Computed values

a monoclinic YMg11Ni(010) slab in C2/m was studied in the study of adsorption in HSE06+D4 (starting from r2SCAN's structures), where its OH adsorption energy (HSE06+D4) equals -1.70 eV, its Cl* adsorption energy ΔE_ads (hybrid DFT, HSE06+D4) equals -2.26 eV and its HSE06+D4 adsorption energy difference ΔE_Cl* − ΔE_OH* equals -0.56 eV.
an orthorhombic TaReSi(121) slab in Ima2 was studied in r2SCAN, where its specific surface energy equals 2.63 J m-2.
Within r2SCAN+rVV10, a rhombohedral AgSbTe2(10-14) slab is found to have a specific surface energy of 0.40 J m-2.
Within HSE06, monoclinic Sr8AgCu15O16 in C2/m is found to have a calculated energy band gap of 3.17 eV.
Within r2SCAN, hexagonal Sr3SbBO3 in P63/mmc is found to have a calculated energy band gap of 2.59 eV.
rhombohedral IrSi64 in R-3m was studied in r2SCAN, where its enthalpy of formation equals 0.03 eV per atom.
Within r2SCAN+D4, alpha-Bi2Te3 is found to have a crystal density of 7.51 g/cm³ and an energy above the convex hull of competing phases of -64 meV atom⁻¹. Experimentally, it has a density of 7.7 g/cm³ (rhombohedral, 293 K).
a tetragonal Cu2BeSnTe4(110) slab in I-42m was studied in r2SCAN, where its specific surface energy equals 0.39 J m-2.
rhombohedral La3SnO6 in R3 was studied in r2SCAN, where its calculated energy band gap equals 2.86 eV.
The (310) surface of Sr3MgGe2O8 in C2/c was studied in r2SCAN, where its specific surface energy equals 1.01 J m-2.
Within RPBE, fcc Pr in Fm-3m is found to have a RPBE adsorption energy of H of -0.71 eV, a RPBE adsorption energy of O of -2.49 eV and a hydrogen adsorption energy minus oxygen adsorption energy calculated with the RPBE functional of 1.78 eV.
Within r2SCAN+rVV10, wurtzite GaSb in P63mc is found to have an enthalpy of formation of -0.20 eV per atom. In the lab, GaSb (F-43m) shows a formation enthalpy of -41.8 kJ/mol (298 K).
Within r2SCAN, MgGe4O9 in P321 is found to have an enthalpy of formation of -1.82 eV per atom.
Within r2SCAN, a stannite Cu2CdGeSe4(001) slab is found to have an E_vac − E_VBM of 4.98 eV.
Within r2SCAN, a tetragonal RuRh2(105) slab in I4/mmm is found to have a specific surface energy of 2.65 J m-2.
Co on the Ga site in rhombohedral ZnInGaO4 in R3m was studied in r2SCAN, against HSE06's band edges, where its defect donor level below the conduction band edge equals 1.83 eV, its acceptor ionization energy equals 2.48 eV, its deepest defect transition level, from the nearer of the VBM and CBM equals 1.18 eV, its defect PL peak position equals 0.76 eV and its classical capture barrier height in the configuration coordinate diagram equals 0.13 eV.